- ordered GaTe0.5S0.5 (C2/m, No. 12), nanosheet, thickness 1 layer: HSE06+D3 (remark: doubtful) hole mass (harmonic mean over directions) 3.181 m_e
- CuYAs2 (C2/m, No. 12), Al_As (4-fold site), 1 out of 16: DFT (r2SCAN) lattice constant c 10.14 Å, mean distance from the doped site to its 4 nearest neighbours 2.416 Å, change in volume per atom 0.827 %
- GaMg2 (P31m, No. 157): DFT (r2SCAN) lattice constant a 7.762 Å, lattice constant c 3.392 Å
- In2IrLa(001) (Cmcm, No. 63), 12.2 Å thick: DFT (r2SCAN) mean distance to the nearest neighbour 2.809 Å, distance between the film's outermost nuclei 11.18 Å, shortest distance between two atoms 2.749 Å
- shcherbinaite (vanadium(V) oxide), (100) surface, 3.5 Å thick: DFT (r2SCAN) mean distance to the nearest neighbour 1.666 Å, distance between the film's outermost nuclei 2.437 Å, shortest distance between two atoms 1.577 Å
- ordered HfS1.75Se0.25, Vac_Hf× (site 2 of 4) in a sheet, 36-atom simulation cell: hybrid DFT (HSE06) (remark: doubtful: the moment doesn't fit the electron count, so bands are partly filled on this k-mesh) calculated widest gap near the Fermi level 1.390 eV, calculated gap between filled and empty levels 0.000 eV, net spin moment of the cell 1 μB, largest spin moment on one atom 0.523 μB
- Sn3Si4C3 (Cm, No. 8): DFT (r2SCAN) volume 16 Å³ per atom
- PbTi4SiN2 (P2/m, No. 10): DFT (PBEsol) (remark: doubtful: the cells may differ in a second way, such as a distortion that only some of them made, so their differences needn't come from the stated change) density of states within about 0.4 eV of the Fermi level 0.659 states/eV per atom, energy of mixing from Ti2PbN and Ti2SiN in the R-3m structure 45.62 meV/atom
- ZnInGeAs3 (Cm), (010) surface, 6.1 Å film: SOGGA (remark: doubtful: it includes the strain energy of another functional's geometry) surface energy 0.7 J/m²
- PtV2Si2 (P4/mbm, No. 127), Hf_V, 1 out of 12: DFT (PBEsol) lattice constant a 6.189 Å, lattice constant c 3.524 Å, mean distance from the doped site to its 6 nearest neighbours 2.649 Å, change in volume per atom 2.057 %
- CoAsP (P2_1/c, No. 14): hybrid DFT (HSE06) mean distance from Co to its 7 nearest neighbours 2.323 Å
- IrRu5Ti6 (Immm, No. 71), Hf_Ti (next to 2 Ir and 6 Ru), 1 out of 12: optPBE-vdW density of states within about 0.4 eV of the Fermi level 0.581 states/eV per atom